Calculated properties

crystal	symmetry	functional	remark	energy of mixing from CaThI6 and CaThBr6 in the C2/m structure [meV/atom]
CaThI2Br4	C2	rev-vdW-DF2	doubtful: it includes the strain energy of another functional's geometry	-0.766